Simulation summary

## amorphous SiO$_2$ surface with an OH density of 4.1 nm⁻², reaction O-[C3H9Si]* + MoOCl4 → O-MoCl4(O[C3H9Si])* at a full inhibitor layer of (dimethylamino)trimethylsilane (bound by SiMe3(NMe2) + H* → SiC3H9* + C2H7N; 2.8 per nm²), surface cell area 1.45 nm², p = 10 Pa
transition-state theory on r2SCAN+rVV10 results
remark: not checked against measurements; one patch of a glass that a learned potential made; the product can fall back, so it assumes a further step that takes 1 s; the slab has a lower form; with estimated vibrations
log₁₀ of the net reaction rate per surface site (s⁻¹) at 250 °C, side reactions ignored: -14.7
log₁₀ of the net reaction rate per surface site (s⁻¹) at 400 °C, side reactions ignored: -13.4
log₁₀ of the net reaction rate per surface site (s⁻¹) at 550 °C, side reactions ignored: -13.5

## NH-terminated TiN(111) (a full NH monolayer on the sites of the next N layer), reaction N-H* + RuO4 → N* and (RuO4·H)*, surface cell area 0.93 nm², p = 10 Pa
transition-state theory on rev-vdW-DF2//r2SCAN+rVV10 results
remark: this method missed its lab check on sticking probabilities; a structure isn't fully relaxed; includes a rearrangement of the surface; the product can fall back, so it assumes a further step that takes 1 s
log₁₀ of the net reaction rate per surface site (s⁻¹) at 150 °C, side reactions ignored: 0.0
log₁₀ of the net reaction rate per surface site (s⁻¹) at 250 °C, side reactions ignored: 0.1
log₁₀ of the net reaction rate per surface site (s⁻¹) at 350 °C, side reactions ignored: 0.2
log₁₀ of the net reaction rate per surface site (s⁻¹) at 450 °C, side reactions ignored: 0.3

## amorphous HfO$_2$ surface with an OH density of 6.7 nm⁻², reaction O-H* + HfCl4 → O-HfCl3* + HCl at a full inhibitor layer of aniline (bound by aniline + OH* → C6H6N* + H2O; 4.2 per nm²), less one molecule per cell,, surface cell area 1.19 nm², p = 10 Pa
transition-state theory on HSE06-D3(BJ)//r2SCAN+rVV10 results
remark: not checked against measurements; from a constrained structure, not a true saddle; one patch of a glass that a learned potential made; the top may be a constrained point on the way into the layer; with estimated vibrations
log₁₀ of the net reaction rate per surface site (s⁻¹) at 150 °C, side reactions ignored: 4.0
log₁₀ of the net reaction rate per surface site (s⁻¹) at 250 °C, side reactions ignored: 3.3
log₁₀ of the net reaction rate per surface site (s⁻¹) at 350 °C, side reactions ignored: 2.7

## amorphous Si3N4 with 4.3 NH2 and 4.3 NH per nm², reaction [C6H5S]* + Ru(tmm)(CO)3 → [C6H5S]Ru(tmm)(CO)2* + CO (Ru(tmm)(CO)3 = tricarbonyl(trimethylenemethane)ruthenium) at a full inhibitor layer of benzenethiol (bound by PhSH + NH2* → C6H5S* + NH3; 3.4 per nm²), less one molecule per cell,, 1.16 nm² cell, gas at 10 Pa
transition-state theory on optB88-vdW//r2SCAN+rVV10 results
remark: not checked against measurements; its edge-sharing tetrahedra may be unusually reactive; no saddle was found; one patch of a glass that a learned potential made; the products lie above the transition state; the slab has a lower form; with estimated vibrations
log₁₀ of the net reaction rate per surface site (s⁻¹) at 150 °C, side reactions ignored: -17.0
log₁₀ of the net reaction rate per surface site (s⁻¹) at 250 °C, side reactions ignored: -13.5
log₁₀ of the net reaction rate per surface site (s⁻¹) at 350 °C, side reactions ignored: -11.2

## amorphous TiO2 with 4.1 OH per nm², carrying the product of O-H* + Ru(tmm)(CO)3 → O-Ru(CO)3(tmm·H)*, reaction Ru(CO)3(tmm·H)* + H2 → Ru(CO)2(tmm·H)(H2)* + CO, 1.46 nm² cell, gas at 10 Pa
transition-state theory on rev-vdW-DF2//r2SCAN+rVV10 results
remark: not checked against measurements; a lower path may exist; one patch of a glass that a learned potential made; with estimated vibrations
log₁₀ of the net reaction rate per surface site (s⁻¹) at 150 °C, side reactions ignored: -15.6
log₁₀ of the net reaction rate per surface site (s⁻¹) at 250 °C, side reactions ignored: -12.0
log₁₀ of the net reaction rate per surface site (s⁻¹) at 350 °C, side reactions ignored: -9.5
log₁₀ of the net reaction rate per surface site (s⁻¹) at 450 °C, side reactions ignored: -7.7

## Cl/Si(100)-(2×1) at one Cl per dimer atom, reaction Cl* + Si2H6 → SiH3* + SiH3Cl, surface cell area 1.18 nm², p = 10 Pa
transition-state theory on ωB97M-V//r2SCAN+rVV10 results
remark: r2SCAN+rVV10 missed its lab check on sticking probabilities; a higher saddle may lie on the way; a lower, reacted state exists; the saddle covers only part of the step; with estimated vibrations
log₁₀ of the net reaction rate per surface site (s⁻¹) at 150 °C, side reactions ignored: -25.2
log₁₀ of the net reaction rate per surface site (s⁻¹) at 250 °C, side reactions ignored: -20.3
log₁₀ of the net reaction rate per surface site (s⁻¹) at 350 °C, side reactions ignored: -16.9
log₁₀ of the net reaction rate per surface site (s⁻¹) at 450 °C, side reactions ignored: -14.5

## clean Ru(0001) surface, reaction Ru(tmm)(CO)3 → Ru(tmm)(CO)3* (between the inhibitors; Ru(tmm)(CO)3 = tricarbonyl(trimethylenemethane)ruthenium) at a full inhibitor layer of isopropanol (bound by iPrOH → C3H7O* + ½ H2; 3.8 per nm²), surface cell area 1.57 nm², p = 10 Pa
transition-state theory on optB88-vdW//r2SCAN+rVV10 results
remark: not checked against measurements; from a constrained structure, not a true saddle; other bonds change too; the top may be a constrained point on the way into the layer; with estimated vibrations
log₁₀ of the net reaction rate per surface site (s⁻¹) at 150 °C, side reactions ignored: -11.1
log₁₀ of the net reaction rate per surface site (s⁻¹) at 250 °C, side reactions ignored: -9.2
log₁₀ of the net reaction rate per surface site (s⁻¹) at 350 °C, side reactions ignored: -7.8

## clean W(110) surface, reaction [I]* + Hf(NMe2)4 → NMe2* + [I]Hf(NMe2)3 (Hf(NMe2)4 = tetrakis(dimethylamido)hafnium) at a full inhibitor layer of iodoethane (bound by EtI → C2H4* + I* + ½ H2; 2.7 per nm²), less one molecule per cell,, surface cell area 1.48 nm², p = 10 Pa
transition-state theory on rev-vdW-DF2//r2SCAN+rVV10 results
remark: not checked against measurements; from a constrained structure, not a true saddle; the reference layer relaxed to a lower form; with estimated vibrations
log₁₀ of the net reaction rate per surface site (s⁻¹) at 150 °C, side reactions ignored: -6.8
log₁₀ of the net reaction rate per surface site (s⁻¹) at 250 °C, side reactions ignored: -6.8
log₁₀ of the net reaction rate per surface site (s⁻¹) at 350 °C, side reactions ignored: -6.8